1. rhombohedral MoSn3S8 [R-3m], +1% biaxial strain parallel to (0001): PET-MAD-S 1.6 (machine-learned potential) total energy per atom referenced to zero strain 1.177 meV atom⁻¹, avg. in-plane stress (+ = tension) 0.784 GPa
2. monoclinic ZrNbRu2Si2 [Pm]: PBEsol cell volume per atom 15.0 A^3/atom
3. ZrNb7N8 [Pmmm]: MACE-MPA-0 (machine-learned potential) formation energy -1.04 eV per atom
4. In3GaS4 [I-42m]: PBE (remark: without LO-TO splitting) ω_max(Γ) 341 cm-1
5. hexagonal WMoS4 [P-6m2], -2% biaxial strain parallel to (0001): PBE+D3(BJ) cell volume per atom 16.8 A^3/atom
6. Cs4ZrGeCl12 [R-3m]: PET-OMat-S (machine-learned potential) formation energy -1.91 eV per atom
7. cubic perovskite CsGeCl3: GW (G0W0@PBE) computed E_g^dir 1.534 eV
8. orthorhombic NbTiSiGe [Pmmm]: r2SCAN density of electronic states g(E) within roughly 0.2 eV on either side of the Fermi level 0.547 states/eV per atom, mean Fermi velocity ⟨v_F⟩ 4.987 10⁵ m/s
9. trigonal Zn2SeTe [P3m1], (0001) biaxial strain, ε_∥ = +3%, ε_⊥ = 0: HSE06@PBE computed E_g^dir 1.274 eV; vs measured: unstrained ZnSe0.5Te0.5 (alloy, F-43m): band gap = 2.3 eV
10. cubic WS2 [Pa-3]: SCAN (remark: doubtful: it includes the strain energy of another functional's geometry) relative energy vs. the 2H polytype 725.9 meV atom⁻¹
11. tetragonal CsMgBi [P4/nmm]: revTPSS computed E_g^dir 0.735 eV
12. tetragonal Fe3Pd4Pt [I4/mmm]: LDA ρ 12.33 g/cm^3, nearest-neighbor distance averaged over all atoms 2.614 Å, a 3.756 Å, unit cell dimension c 15.06 Å, average distance from the Pd site to its 13 nearest neighbors 2.731 Å
13. monoclinic GaAl3O6 [Cm], uniaxially strained by -0.8% along [001]: PBEsol longest Al bond length in the first coordination shell 2.010 Å, ⟨ε_⊥⟩ 0.254 %
14. trigonal Cd4S3Te [P3m1], -2.4% biaxial strain parallel to (0001): PBEsol0 computed band gap 0.89 eV
15. GaSc3O6 [R3], +2% biaxial strain in the (0001) plane: r2SCAN electron effective mass m* 2.04 m_0
16. cubic Tm4MgHgS8 [F-43m]: MACE-MPA-0 (machine-learned potential) G_Hill 20.04 GPa, isotropic Young's modulus in the Voigt–Reuss–Hill (VRH) scheme 54.31 GPa, elastic modulus C11 78.83 GPa, elastic modulus C12 54.45 GPa, elastic modulus C44 27.95 GPa
17. trigonal CoAg [P3m1]: r2SCAN computed band gap 0.00 eV
18. tetragonal TiNbCoAl5 [P4/mmm]: SevenNet-l3i5 (machine-learned potential) G_Hill 30.77 GPa, isotropic Young's modulus in the Voigt–Reuss–Hill (VRH) scheme 85.26 GPa, elastic modulus C11 157.0 GPa, elastic modulus C12 145.2 GPa, elastic modulus C13 86.74 GPa, elastic modulus C33 170.5 GPa
19. Al6P5N [P31m]: PET-OMAD-S (machine-learned potential) elastic modulus C44 33.00 GPa, Poisson's ratio ν_H in the Hill approximation 0.303, empirical-model Hv 6.435 GPa, longitudinal wave speed c_L in a polycrystal 7.769 km/s, speed of sound (shear waves, polycrystal) 4.129 km/s, Debye temperature from elastic wave velocities 521.2 K
20. trigonal LuF3 [P-3m1], uniaxially strained by -1.2% along [0001]: r2SCAN computed E_g^dir 7.332 eV
21. orthorhombic Cs2Ge2Br3I3 [Pmmm], under 1 GPa: PBE computed band gap 0.37 eV
22. monoclinic Zn2SSe [Cm], +1% biaxial strain parallel to (100): r2SCAN harmonic mean of the directional hole effective masses 0.344 m_0
23. tetragonal Lu6ZnGeC2 [P4/mmm]: PBEsol ρ 9.994 g/cm^3, nearest-neighbor distance averaged over all atoms 2.512 Å, a 4.646 Å, unit cell dimension c 9.330 Å, average distance from the Ge site to its 12 nearest neighbors 3.305 Å
24. rhombohedral LiNbTeO6 [R3]: HSE06@PBE computed E_g^dir 4.156 eV